Computed values

an adatom of Sc on free-standing monolayer 2H-MoSe2; dielectric-dependent range-separated hybrid r²SCAN (remark: such values missed their lab check); charge-state transition level (2+/+) referenced to the VBM: 0.53 eV; charge-state transition level (2+/+) under the CBM: 1.91 eV; (+2/+1) charge transition level relative to the vacuum level: -5.46 eV
reaction [Ir(H2O)6]³⁺ + CH2N5⁻ ⇌ [Ir(CH3N5)(OH)(H2O)4]²⁺ + H2O in aqueous solution, ligand, in any protonation state: 5-aminotetrazolate; ωB97M-V/SMD//B3LYP-D4 with 12 explicit outer waters plus a DLPNO-CCSD(T) correction found without them (remark: the same calculation in ωB97M-V/SMD missed its lab check; the method's mean absolute error on like measurements is 2.3 log units; a structure keeps a stray imaginary mode); log10 K_assoc at T = 25 °C: 11.2
amorphous ternary oxide containing gallium and zinc in a mole ratio of 1 to 2, Zn atom (bonded to 4 O; 3.85 Å from the defect) at an O vacancy holding two H (charge 0; as two H on metals; the missing O was bonded to 2 Ga and 1 Zn; nearest metals Zn at 1.7 Å, Ga at 2.3 Å, Ga at 2.3 Å, Zn at 3.4 Å and Ga at 3.4 Å); r2SCAN (remark: not checked against measurements; a learned potential made the glass; with the core hole its sign may differ); initial-state Zn 1s core-level shift (CLS) from the mean Zn binding energy in the defect-free film: -0.21 eV; initial-state chemical shift of the Zn 1s XPS binding energy from the same atom's defect-free value: -0.04 eV
monoclinic ZrO2, O monovacancy next to a Nb substitutional on Zr, charge -1, spin 1, on the O site with 4 Zr at a mean 2.21 Å, about C1 symmetry, nucleus: Nb with 6 O at 2.12 to 2.27 Å, part of the defect and with the most spin; r²SCAN on HSE06 geometries (remark: transition-metal guests' couplings missed their lab check; much of the isotropic part may be the PAW potential's error; the PAW potential put a test molecule's isotropic part far off; the orbital term is left out, and may be large; in a test radical the isotropic part was over 25% off the all-electron value); isotropic part of the ⁹³Nb hyperfine tensor: -156 MHz
Al in Fm-3m, cubic, I–vacancy complex, I at a site neighboring 12 Al; RPBE on rescaled r²SCAN geometries (remark: not checked against measurements; the small cell strains the interstitial, raising its energy); Eb of interstitial I to the vacancy (no ZPE, Eb > 0 for attraction): 3.31 eV; zero-point-corrected vacancy binding energy E_bind of interstitial I (ZPE from r2SCAN, positive when binding is favorable): 3.31 eV
cubic SrTiO3 (Pm-3m) doped with Y on 12.5% of the Sr sites (2.1×10²¹ cm⁻³), periodic dopants in the neutral charge state, lattice vectors of the r2SCAN-relaxed undoped host, spin-orbit effects omitted; r2SCAN (remark: not checked against measurements; forms that distort the whole host were lower); Fermi level position above the CBM: 0.230 eV
amorphous ternary oxide containing indium and gallium in a mole ratio of 1 to 1, O atom (bonded to 1 In and 2 Ga; 3.37 Å from the defect) at an O vacancy holding one H (charge -1; as H on metal; the missing O was bonded to 2 In and 1 Ga; nearest metals Ga at 1.9 Å, In at 2.3 Å, In at 2.5 Å, In at 3.6 Å and Ga at 3.7 Å); r2SCAN (remark: such values missed their lab check; a learned potential made the glass; it may ionize in a larger cell; metals trap two of the electrons, and in HSE06 such forms are almost never as stable as charge +1); ¹⁷O quadrupolar coupling constant C_Q: 5.19 MHz; quadrupole asymmetry parameter η: 0.36
GaAlSb2 in P-4m2, Ir on Al's site, an ordered alloy; HSE06 (remark: a lower state may be missing); zero-phonon line for hole capture in charge state -1: 0.73 eV; Franck-Condon shift dFC for capture of a hole by a center of charge -1: 0.12 eV; mean phonon energy ħω for hole capture at q = -1: 17 meV; lower limit of the Huang-Rhys parameter for hole capture at q = -1: 7.3; crossing-point barrier for nonradiative multiphonon hole capture by the center in charge state -1: 0.73 eV; peak emission energy Eem for hole capture at charge -1 (if radiative): 0.60 eV